Calculated properties

Cs<sub>2</sub>MoOF<sub>5</sub> (space group I4mm), -3.6% biaxial strain in the (001) plane, other dimensions held
functional: PET-OMat-S+D3(BJ) (machine-learned potential)
lowest optical phonon at the zone centre (negative if imaginary): 63.80 cm⁻¹

SrCaCu<sub>2</sub>Si<sub>2</sub> (space group P4mm)
functional: HSE06
bulk modulus: 54 GPa

SnPb<sub>3</sub>F<sub>4</sub>Br<sub>4</sub> (space group Cm), -0.8% uniaxial strain along [010]
functional: MS0
calculated band gap: 2.70 eV

Na<sub>2</sub>SiTeO<sub>6</sub> (space group R3)
functional: LDA
mean electronic relative permittivity: 3.163
long-wavelength refractive index (mean over directions): 1.779
birefringence (extraordinary less ordinary index): -0.211